perovskite-type ScRh<sub>3</sub>B, r2SCAN structure | HSE06 + Boltzmann transport with a constant mean free path (remark: the same calculation in r2SCAN missed its lab check) | n<sub>H</sub>(295 K) from the magnitude of the mean Hall coefficient 8.11 ×10²² cm⁻³ | Hall mobility per nm of mean free path at 295 K 0.548 cm2/V·s
amorphous InGaZnO<sub>4</sub> with a low mass density of 5.24 g cm⁻³, Ga atom (bonded to 4 O; 3.35 Å from the defect) at interstitial H (charge +1; as a hydroxyl; nearest metals In at 2.4 Å, In at 2.6 Å, Ga at 2.9 Å, Ga at 3.0 Å and Zn at 3.2 Å) | r²SCAN (remark: such values missed their lab check; a learned potential made the glass) | gallium-71 quadrupolar coupling C_Q 13.7 MHz | electric field gradient asymmetry parameter 0.87
gaseous MoI3⁻, anion of: molybdenum triiodide | ωB97M-V//ωB97X-D3(BJ) | GS spin multiplicity 5
amorphous InGaZnO_x (In/Ga/Zn molar ratio 3/1/2), In atom (neighbours O at 2.05, 2.08, 2.08, 2.25 and 2.41 Å; nearest metal Zn at 2.85 Å; 5.02 Å from the defect) at an O vacancy holding one H (charge 0; as H on metal; the missing O was bonded to 2 In, 1 Ga and 1 Zn; nearest metals Zn at 1.9 Å, Ga at 2.0 Å, In at 2.1 Å, In at 2.2 Å and Ga at 3.7 Å) | LAK on r²SCAN geometries (remark: not checked against measurements; a learned potential made the glass; it may ionize in a larger cell; the isotropic part lacks core polarization; this form is never the stable one in HSE06) | A<sub>iso</sub>(¹¹⁵In) 92.0 MHz | ¹¹⁵In hyperfine interaction along the principal axis of weakest coupling 91.0 MHz | second-strongest principal hyperfine coupling to the indium-115 nucleus 91.0 MHz | ¹¹⁵In hyperfine interaction along the principal axis of strongest coupling 93.0 MHz
amorphous GaZnO_x (Ga/Zn = 5/1), Ga atom (neighbours O at 1.85, 1.88, 1.90 and 2.28 Å; nearest metal Ga at 2.91 Å; 4.4 Å from the defect) with the most spin in its sphere at an O vacancy holding one H (charge 0; as H on metal; the missing O was bonded to 3 Ga; nearest metals Ga at 1.8 Å, Ga at 1.9 Å, Ga at 2.3 Å, Ga at 2.9 Å and Ga at 3.3 Å) | r²SCAN (remark: not checked against measurements; a learned potential made the glass; this method's Ga and In couplings were 30 to 70% too small in two measured radicals; the isotropic part lacks core polarization; this form is never the stable one in HSE06) | ⁶⁹Ga Fermi-contact hyperfine constant 1632 MHz | principal ⁶⁹Ga hyperfine coupling constant of smallest magnitude 1569 MHz | intermediate-magnitude principal value of the ⁶⁹Ga hyperfine tensor 1571 MHz | ⁶⁹Ga HFC tensor principal value of greatest magnitude 1756 MHz
antipolar orthorhombic (Pbca) HfO2 with Si on 12.5% of the cation sites, stress-free, one quasi-random Hf28Si4O64 cell | PBEsol (remark: not checked against measurements) | calculated electronic band gap (counting any defect levels) 3.73 eV
aqueous-phase ligand substitution [Ba(H<sub>2</sub>O)<sub>9</sub>]²⁺ + C<sub>5</sub>H<sub>7</sub>O<sub>2</sub>⁻ → [Ba(C<sub>5</sub>H<sub>7</sub>O<sub>2</sub>)(H<sub>2</sub>O)<sub>7</sub>]⁺ + 2 H<sub>2</sub>O, ligand, in any protonation state: acetylacetonate | r²SCAN-D4/SMD//B3LYP-D4 with no outer waters (remark: the same calculation in ωB97M-V/SMD missed its lab check; the method's mean absolute error on like measurements is 8.8 log units) | log10 of the stability constant at 25 °C 5.8
tetragonal (P42/nmc) HfO2 with Al on 6.25% of the cation sites and compensating vacancies on 1.56% of the O sites, clamped to the polar phase's (001) plane at -3% biaxial strain, in its own lowest orientation, one quasi-random Hf30Al2O63 cell | r²SCAN+rVV10 (remark: the tetragonal cell is distorted, and is tetragonal only on average) | average effective coordination number of Al 4.0 | mean interatomic distance from Al to its bonded neighbors 1.775 Å | average effective coordination number of Hf 6.5 | mean interatomic distance from Hf to its bonded neighbors 2.109 Å | average effective coordination number of O 3.1 | mean interatomic distance from O to its bonded neighbors 2.082 Å